Calculated properties

At the r²SCAN+rVV10 level, C6 N1 Nb14 Se7 Te7 (P3) shows a net magnetic moment of 0.00 μB/atom. According to r2SCAN meta-GGA, Ni11 Ta3 Te2 (I4/mmm) has a net magnetic moment of 0.00 μB/atom. According to r2SCAN meta-GGA, Ce2 O6 Zr1 (C2/c) has a net magnetic moment of 0.00 μB/atom. At the r²SCAN+rVV10 level, Ag1 Cu1 Pt2 (R-3m) shows a net magnetic moment of 0.00 μB/atom.